Simulation summary

With DFT-r2SCAN, we obtain for Ag2ClI in P3m1 an electron effective mass of 0.27 mₑ.
Calculations on the Ag-Al-Ga compound Ag6AlGa3 in Cm with TM (remark: doubtful: it includes the strain energy of another functional's geometry) yield a ΔHf of -0.03 eV atom⁻¹.
Calculations on the cesium sodium tantalum oxide CsNaTa2O6 in Amm2 with HSE06@PBE yield a calculated band gap of 4.08 eV.
With DFT-r2SCAN, we obtain for the Pt-Ag compound Pt3Ag5 in Cmmm a ΔHf of 0.00 eV atom⁻¹.